Computed values

At the r2SCAN+rVV10 level, ZrSeS in P3m1, #156 shows a formation energy of -1.68 eV/atom.
According to DFT-r2SCAN, rhombohedral SmOF has a formation energy of -4.16 eV/atom.
According to DFT-r2SCAN, Sc$_{3}$As$_{2}$S in Immm, #71 has a formation energy of -1.80 eV/atom.
At the DFT-r2SCAN level, Sr$_{2}$Pb$_{2}$EuCu$_{3}$O$_{8}$ in P4/mmm, #123 shows a formation energy of -1.82 eV/atom.